First-principles data

Formula, Space group, Functional, Result
Pt2Be3, "I4/mmm, tetragonal", r2SCAN+rVV10, net magnetic moment μ 0.00 Bohr magnetons per atom
MgGeTeO6, "P312, trigonal", HSE06, calculated minimum direct energy gap 4.99 eV; ρ 5.47 g/cc; decomposition energy ΔE_d (compound minus competing phases) -10 meV atom⁻¹